Computed values

1. monoclinic hafnia in P21/c, #14, gold at the hafnium position (Au_Hf), net spin moment: 1 μB for charge 0, 0 μB for charge -1: DD-r2SCAN (remark: one charge is never the lowest (negative U); such values missed their lab check) emission width at 0 K (electron capture at charge 0) 0.57 eV